Crystal & Case & Functional & Remark & Result \\
\hline
amorphous Ga-Zn mixed oxide with a molar Ga-to-Zn ratio of 1:1 & O atom (bonded to 1 Ga and 2 Zn; 3.36 Å from the defect) at an O vacancy holding two H (charge 0; as two H on metals; the missing O was bonded to 2 Ga and 1 Zn; nearest metals Ga at 1.7 Å, Ga at 2.9 Å, Ga at 3.1 Å, Zn at 3.6 Å and Ga at 3.7 Å) & DFT (r2SCAN) & such values missed their lab check; a learned potential made the glass; includes a lasting rearrangement of the glass & ¹⁷O C_Q 5.15 MHz; asymmetry parameter η of the electric field gradient tensor 0.45 \\
amorphous In-Ga oxide (In:Ga = 1:5) & O atom (bonded to 3 In and 1 Ga; to 2 In and 1 Ga without the defect; 3.22 Å from the defect) at an O vacancy (charge +2; the missing O was bonded to 1 In and 2 Ga; nearest metals In at 2.3 Å, Ga at 2.5 Å, Ga at 2.9 Å, Ga at 3.1 Å and Ga at 3.3 Å) & DFT (r2SCAN) & such values missed their lab check; a learned potential made the glass; includes a lasting rearrangement of the glass & ¹⁷O C_Q -3.17 MHz; asymmetry parameter η of the electric field gradient tensor 0.39 \\
glassy In$_2$O$_3$ & O atom (bonded to 4 In; 2.48 Å from the defect) at an O vacancy (charge +2; the missing O was bonded to 4 In; nearest metals In at 2.1 Å, In at 2.1 Å, In at 2.6 Å, In at 3.0 Å and In at 3.5 Å) & HSE06 on r2SCAN geometries & such values missed their lab check; a learned potential made the glass & ¹⁷O C_Q 4.06 MHz \\
amorphous Ga-Zn oxide (Ga:Zn = 1:5) & O atom (bonded to 4 Zn; 3.13 Å from the defect) at an O vacancy holding one H (charge +1; as H on metal; the missing O was bonded to 1 Ga and 2 Zn; nearest metals Ga at 1.7 Å, Zn at 1.9 Å, Zn at 2.1 Å, Ga at 3.2 Å and Zn at 3.2 Å) & HSE06 on r2SCAN geometries & such values missed their lab check; a learned potential made the glass & ¹⁷O C_Q -1.36 MHz \\
amorphous In-Ga mixed oxide with a molar In-to-Ga ratio of 1:1 & O atom (bonded to 2 In and 2 Ga; 3.17 Å from the defect) at an O vacancy (charge 0; the missing O was bonded to 1 In and 2 Ga; nearest metals Ga at 1.4 Å, In at 1.9 Å, Ga at 2.2 Å, In at 3.6 Å and Ga at 3.7 Å) & LAK on r2SCAN geometries & such values missed their lab check; a learned potential made the glass & ¹⁷O C_Q -2.38 MHz \\
amorphous Ga-Zn mixed oxide with a molar Ga-to-Zn ratio of 2:1 & O atom (bonded to 3 Ga and 1 Zn; to 2 Ga and 1 Zn without the defect; 3.62 Å from the defect) at interstitial H (charge -1; as a hydroxyl; nearest metals Ga at 2.5 Å, Zn at 2.5 Å, Ga at 2.5 Å, Ga at 2.7 Å and Ga at 2.8 Å) & DFT (r2SCAN) & such values missed their lab check; a learned potential made the glass; metals trap two of the electrons; the sign means little, as η is near 1 & ¹⁷O C_Q 3.86 MHz; asymmetry parameter η of the electric field gradient tensor 0.92 \\
amorphous Ga-Zn mixed oxide with a molar Ga-to-Zn ratio of 5:1 & O atom (bonded to 2 Ga and 1 Zn; 2.74 Å from the defect) at an O vacancy (charge +2; the missing O was bonded to 2 Ga and 1 Zn; nearest metals Ga at 1.6 Å, Ga at 2.4 Å, Zn at 2.8 Å, Ga at 3.4 Å and Ga at 3.6 Å) & LAK on r2SCAN geometries & such values missed their lab check; a learned potential made the glass & ¹⁷O C_Q 5.39 MHz \\
glassy InGaZnO$_4$ & O atom (bonded to 1 In and 2 Ga; 3.76 Å from the defect) at an O vacancy with one H 2.7 Å away (charge -1; as H on metal; the missing O was bonded to 1 In and 2 Zn; the metals nearest to the vacant site are Zn at 1.2 Å, Zn at 1.8 Å, In at 2.3 Å, Ga at 2.9 Å and Ga at 2.9 Å) & DFT (r2SCAN) & such values missed their lab check; a learned potential made the glass; metals trap two of the electrons, and in HSE06 such forms are almost never as stable as charge +1 & ¹⁷O C_Q 4.60 MHz; asymmetry parameter η of the electric field gradient tensor 0.24 \\
amorphous In-Ga-Zn-O (In:Ga:Zn = 10:1:1) & O atom (bonded to 3 In and 1 Zn; 2.88 Å from the defect) at interstitial H (charge -1; as H on metal; nearest metals In at 1.7 Å, Zn at 2.2 Å, Ga at 3.0 Å, In at 3.1 Å and In at 3.5 Å) & HSE06 on r2SCAN geometries & such values missed their lab check; a learned potential made the glass; usually not the lowest form at this charge; includes a lasting rearrangement of the glass & ¹⁷O C_Q 2.53 MHz \\
amorphous In-Ga-Zn oxide (In:Ga:Zn = 2:1:3) & O atom (bonded to 2 In, 1 Ga and 1 Zn; 3.63 Å from the defect) at interstitial H (charge +1; as a hydroxyl; nearest metals Ga at 2.4 Å, In at 2.5 Å, Zn at 2.6 Å, Zn at 2.7 Å and In at 3.2 Å) & LAK on r2SCAN geometries & such values missed their lab check; a learned potential made the glass; includes a lasting rearrangement of the glass & ¹⁷O C_Q 2.34 MHz \\
amorphous In-Ga-Zn oxide (In:Ga:Zn = 2:1:1) & O atom (bonded to 3 In and 1 Zn; 3.85 Å from the defect) at an O vacancy with one H 2.1 Å away (charge -1; as H on metal; the missing O was bonded to 2 In and 1 Ga; the metals nearest to the vacant site are Ga at 1.5 Å, In at 1.7 Å, In at 2.3 Å, Ga at 3.8 Å and In at 3.9 Å) & DFT (r2SCAN) & such values missed their lab check; a learned potential made the glass; metals trap two of the electrons, and in HSE06 such forms are almost never as stable as charge +1 & ¹⁷O C_Q -1.80 MHz; asymmetry parameter η of the electric field gradient tensor 0.14 \\
amorphous In-Ga-Zn-O (In:Ga:Zn = 2:3:1) & O atom (bonded to 2 In and 1 Ga; 3.21 Å from the defect) at an O vacancy holding one H (charge +1; as H on metal; the missing O was bonded to 2 In and 2 Ga; nearest metals Ga at 1.9 Å, Ga at 2.2 Å, In at 2.4 Å, In at 2.4 Å and Zn at 3.5 Å) & DFT (r2SCAN) & such values missed their lab check; a learned potential made the glass & ¹⁷O C_Q 3.57 MHz; asymmetry parameter η of the electric field gradient tensor 0.48 \\
amorphous In-Zn oxide (In:Zn = 2:1) & O atom (bonded to 4 In; 3.98 Å from the defect) at interstitial H (charge -1; as a hydroxyl; nearest metals Zn at 2.4 Å, In at 2.6 Å, In at 2.7 Å, Zn at 2.8 Å and In at 2.9 Å) & LAK on r2SCAN geometries & such values missed their lab check; a learned potential made the glass; it may ionize in a larger cell; metals trap two of the electrons, and in HSE06 such forms are almost never as stable as charge +1; includes a lasting rearrangement of the glass & ¹⁷O C_Q 1.80 MHz \\
amorphous In-Zn mixed oxide with a molar In-to-Zn ratio of 1:3 & O atom (bonded to 4 Zn; 2.81 Å from the defect) at interstitial H (charge -1; as H on metal; nearest metals Zn at 1.6 Å, Zn at 1.7 Å, Zn at 2.8 Å, Zn at 3.1 Å and Zn at 3.2 Å) & LAK on r2SCAN geometries & such values missed their lab check; a learned potential made the glass; usually not the lowest form at this charge; includes a lasting rearrangement of the glass & ¹⁷O C_Q -1.83 MHz \\
amorphous In-Ga-Zn oxide (In:Ga:Zn = 1:3:6) & O atom (bonded to 2 Ga and 1 Zn; 2.73 Å from the defect) at interstitial H (charge -1; as H on metal; nearest metals Zn at 1.7 Å, Ga at 1.9 Å, Zn at 2.1 Å, Ga at 2.4 Å and Zn at 2.9 Å) & HSE06 on r2SCAN geometries & such values missed their lab check; a learned potential made the glass; usually not the lowest form at this charge & ¹⁷O C_Q 5.87 MHz \\
amorphous In-Ga-Zn oxide (In:Ga:Zn = 5:1:3) & O atom (neighbours Ga at 1.89 Å (which has 4 O), Zn at 2.02 Å (4 O), In at 2.24 Å (6 O), In at 2.35 Å (5 O); 3.54 Å from the defect) at an O vacancy with one H 3.7 Å away (charge +1; as H on metal; the missing O was bonded to 3 In and 1 Zn; the metals nearest to the vacant site are Zn at 1.6 Å, In at 2.1 Å, In at 2.6 Å, Zn at 3.0 Å and In at 3.0 Å) & DFT (r2SCAN) & such values missed their lab check; a learned potential made the glass; the sign means little, as η is near 1 & ¹⁷O C_Q 1.27 MHz; asymmetry parameter η of the electric field gradient tensor 0.80 \\
amorphous Ga2O3 & O atom (bonded to 3 Ga at 1.82 to 1.93 Å) (the higher in coupling of 2 such), defect-free, quenched sample 7 & DFT (r2SCAN) & such values missed their lab check; a learned potential made the glass & ¹⁷O C_Q 6.16 MHz; asymmetry parameter η of the electric field gradient tensor 0.46 \\
amorphous In-Ga-Zn-O (In:Ga:Zn = 1:4:1) & O atom (bonded to 3 Ga and 1 Zn; 2.50 Å from the defect) at an O vacancy holding one H (charge -1; as H on metal; the missing O was bonded to 2 Ga; nearest metals Ga at 1.9 Å, Ga at 2.3 Å, Zn at 2.6 Å, Ga at 2.9 Å and Zn at 3.0 Å) & HSE06 on r2SCAN geometries & such values missed their lab check; a learned potential made the glass; metals trap two of the electrons, and in HSE06 such forms are almost never as stable as charge +1 & ¹⁷O C_Q 2.02 MHz \\
amorphous In-Ga-Zn-O (In:Ga:Zn = 3:1:1) & O atom (bonded to 4 In; to 3 In without the defect; 2.70 Å from the defect) at interstitial H (charge -1; as H on metal; nearest metals In at 1.8 Å, In at 2.2 Å, In at 2.8 Å, Ga at 3.6 Å and In at 3.6 Å) & HSE06 on r2SCAN geometries & such values missed their lab check; a learned potential made the glass; the structure isn't a minimum in HSE06; usually not the lowest form at this charge; includes a lasting rearrangement of the glass & ¹⁷O C_Q 6.36 MHz \\
amorphous In-Ga oxide (In:Ga = 2:1) & O atom (bonded to 2 In and 2 Ga at 1.95 to 2.31 Å), defect-free, quenched sample 5 & DFT (r2SCAN) & such values missed their lab check; a learned potential made the glass & ¹⁷O C_Q 3.11 MHz; asymmetry parameter η of the electric field gradient tensor 0.63 \\
amorphous In-Zn mixed oxide with a molar In-to-Zn ratio of 1:1 & O atom (of a hydroxyl; neighbours Zn at 2.08 Å (which has 4 O), In at 2.25 Å (5 O), In at 2.39 Å (6 O); H at 1.002 Å; 1.0 Å from the defect) at interstitial H (charge -1; as a hydroxyl; nearest metals In at 2.6 Å, Zn at 2.6 Å, In at 2.6 Å, In at 2.9 Å and Zn at 2.9 Å) & HSE06 on r2SCAN geometries & such values missed their lab check; a learned potential made the glass; metals trap two of the electrons, and in HSE06 such forms are almost never as stable as charge +1; includes a lasting rearrangement of the glass & ¹⁷O C_Q -4.09 MHz; asymmetry parameter η of the electric field gradient tensor 0.70 \\
amorphous In-Ga-Zn oxide (In:Ga:Zn = 1:3:2) & O atom (bonded to 2 Ga and 1 Zn; 3.08 Å from the defect) at interstitial H (charge +1; as a hydroxyl; nearest metals Zn at 2.4 Å, In at 2.5 Å, Zn at 2.6 Å, Ga at 2.8 Å and Zn at 3.5 Å) & HSE06 on r2SCAN geometries & such values missed their lab check; a learned potential made the glass & ¹⁷O C_Q -3.17 MHz \\
amorphous Ga-Zn oxide (Ga:Zn = 1:2) & O atom (bonded to 1 Ga and 3 Zn at 1.84 to 2.30 Å), defect-free, quenched sample 3 & HSE06 on r2SCAN geometries & such values missed their lab check; a learned potential made the glass & ¹⁷O C_Q 3.34 MHz \\
amorphous In-Ga oxide (In:Ga = 3:1) & O atom (bonded to 2 In and 1 Ga; 3.26 Å from the defect) at an O vacancy (charge +2; the missing O was bonded to 2 In and 1 Ga; nearest metals Ga at 2.0 Å, In at 2.5 Å, In at 3.0 Å, In at 3.2 Å and Ga at 3.4 Å) & DFT (r2SCAN) & such values missed their lab check; a learned potential made the glass; includes a lasting rearrangement of the glass & ¹⁷O C_Q 5.32 MHz; asymmetry parameter η of the electric field gradient tensor 0.70 \\